Crystal, Symmetry, Case, Functional, Remark, Highest phonon wavenumber at q = 0 (without LO–TO splitting) [cm-1]
PdNiAuIn, "Pmmm, orthorhombic", -3% biaxial strain in the (001) plane, SevenNet-0 (machine-learned potential), doubtful: it relaxed to a cell whose proportions differ from the given one's by over 8%; without LO-TO splitting, 210